Al3 Au3 La1 (100) (Pmmn), t_film = 8.8 Å
functional: r²SCAN
nearest-neighbor distance averaged over all atoms: 2.647 angstrom
extent of the slab's atomic coordinates along the surface normal: 6.809 angstrom
shortest interatomic distance: 2.536 angstrom

low quartz (silica), (0001) surface, t_film = 7.3 Å
functional: r²SCAN
nearest-neighbor distance averaged over all atoms: 1.577 angstrom
extent of the slab's atomic coordinates along the surface normal: 6.478 angstrom
shortest interatomic distance: 1.513 angstrom

Cs1 Cu5 Se3 (100) (Pmma), t_film = 14.9 Å
functional: r²SCAN
nearest-neighbor distance averaged over all atoms: 2.513 angstrom
extent of the slab's atomic coordinates along the surface normal: 14.32 angstrom
shortest interatomic distance: 2.253 angstrom

Nb2 O8 Ti1 W1 (100) (Cmmm), t_film = 3.4 Å
functional: r²SCAN
nearest-neighbor distance averaged over all atoms: 1.944 angstrom
extent of the slab's atomic coordinates along the surface normal: 2.471 angstrom
shortest interatomic distance: 1.883 angstrom

In2 Rh1 (111) (Fm-3m), t_film = 10.9 Å
functional: r²SCAN
nearest-neighbor distance averaged over all atoms: 2.716 angstrom
extent of the slab's atomic coordinates along the surface normal: 8.920 angstrom
shortest interatomic distance: 2.712 angstrom

CoPdNi3 (Cm), (010) surface, 3.8 Å film
functional: r²SCAN
nearest-neighbor distance averaged over all atoms: 2.369 angstrom
extent of the slab's atomic coordinates along the surface normal: 2.756 angstrom
shortest interatomic distance: 2.253 angstrom

As2 Ga3 P1 (100) (C2), t_film = 5.9 Å
functional: r²SCAN
nearest-neighbor distance averaged over all atoms: 2.381 angstrom
extent of the slab's atomic coordinates along the surface normal: 4.506 angstrom
shortest interatomic distance: 2.326 angstrom

N2 Ti1 V2 W1 (010) (Imm2), t_film = 4.2 Å
functional: r²SCAN
nearest-neighbor distance averaged over all atoms: 1.986 angstrom
extent of the slab's atomic coordinates along the surface normal: 2.747 angstrom
shortest interatomic distance: 1.951 angstrom

Mg1 Ti1 (101) (P4/nmm), t_film = 13.7 Å
functional: r²SCAN
nearest-neighbor distance averaged over all atoms: 2.806 angstrom
extent of the slab's atomic coordinates along the surface normal: 12.43 angstrom
shortest interatomic distance: 2.656 angstrom

Fe1 Ni1 Se4 (C2/m), freestanding sheet, 1L
functional: r2SCAN+rVV10
nearest-neighbor distance averaged over all atoms: 2.381 angstrom
thickness d from the bottommost to the topmost atom: 2.687 angstrom
unit-cell edge length a: 3.397 angstrom
b: 6.017 angstrom

Ca1 P2 Zr1 (11-20) (R3m), t_film = 5.7 Å
functional: r²SCAN
nearest-neighbor distance averaged over all atoms: 2.605 angstrom
extent of the slab's atomic coordinates along the surface normal: 4.013 angstrom
shortest interatomic distance: 2.491 angstrom

Ti4Al3, (0001) film, about 11 Å thick, with Ga for the outermost Al
functional: GGA-PBEsol
nearest-neighbor distance averaged over all atoms: 2.707 angstrom
thickness d from the bottommost to the topmost atom: 8.994 angstrom
nearest-neighbour distance from a substitution site to the rest of the slab: 2.722 angstrom

N1 Sc2 Sn1 (11-20) (P6₃/mmc), t_film = 8.2 Å
functional: r²SCAN
nearest-neighbor distance averaged over all atoms: 2.349 angstrom
extent of the slab's atomic coordinates along the surface normal: 6.765 angstrom
shortest interatomic distance: 2.058 angstrom

RhPtCu4 (P4/mmm), (110) surface, 7.7 Å film
functional: r²SCAN
nearest-neighbor distance averaged over all atoms: 2.489 angstrom
extent of the slab's atomic coordinates along the surface normal: 5.769 angstrom
shortest interatomic distance: 2.431 angstrom

cesium peroxide (110) (Cmce), t_film = 10.6 Å
functional: HSE
nearest-neighbor distance averaged over all atoms: 2.147 angstrom
extent of the slab's atomic coordinates along the surface normal: 9.053 angstrom
shortest interatomic distance: 1.473 angstrom

In4 Sb1 Se3 (100) (I4/mmm), t_film = 5.9 Å
functional: r²SCAN
nearest-neighbor distance averaged over all atoms: 2.828 angstrom
extent of the slab's atomic coordinates along the surface normal: 4.149 angstrom
shortest interatomic distance: 2.792 angstrom

Cr4 Ni1 (010) (Fmmm), t_film = 5.8 Å
functional: r²SCAN
remark: doubtful: the cells may be in different spin or electronic states, so their differences needn't come from the stated change
nearest-neighbor distance averaged over all atoms: 2.401 angstrom
extent of the slab's atomic coordinates along the surface normal: 4.259 angstrom
shortest interatomic distance: 2.381 angstrom

RbO4Br (Pnma), (100) surface, 14.1 Å film
functional: HSE
nearest-neighbor distance averaged over all atoms: 1.836 angstrom
extent of the slab's atomic coordinates along the surface normal: 13.49 angstrom
shortest interatomic distance: 1.603 angstrom

Ge1 Pt1 Te1 (001) (P2₁3), t_film = 12.5 Å
functional: r²SCAN
nearest-neighbor distance averaged over all atoms: 2.520 angstrom
extent of the slab's atomic coordinates along the surface normal: 11.12 angstrom
shortest interatomic distance: 2.384 angstrom

AuBi2Sb (R-3m), (10-10) surface, 3.7 Å film
functional: r²SCAN
nearest-neighbor distance averaged over all atoms: 2.803 angstrom
extent of the slab's atomic coordinates along the surface normal: 2.957 angstrom
shortest interatomic distance: 2.681 angstrom

Hf2AlN (R-3m), (11-20) surface, 6.3 Å film
functional: r²SCAN
nearest-neighbor distance averaged over all atoms: 2.314 angstrom
extent of the slab's atomic coordinates along the surface normal: 4.787 angstrom
shortest interatomic distance: 2.091 angstrom

In1 Ir2 Zr1 (100) (I4/mmm), t_film = 6.4 Å
functional: r²SCAN
nearest-neighbor distance averaged over all atoms: 2.729 angstrom
extent of the slab's atomic coordinates along the surface normal: 5.167 angstrom
shortest interatomic distance: 2.639 angstrom

CaPdZn2Ge (Imm2), (100) surface, 6.2 Å film
functional: r²SCAN
nearest-neighbor distance averaged over all atoms: 2.572 angstrom
extent of the slab's atomic coordinates along the surface normal: 4.753 angstrom
shortest interatomic distance: 2.384 angstrom

ZrTi2C3 (I4/mmm), (110) surface, 6.7 Å film
functional: r²SCAN
nearest-neighbor distance averaged over all atoms: 2.145 angstrom
extent of the slab's atomic coordinates along the surface normal: 4.589 angstrom
shortest interatomic distance: 2.075 angstrom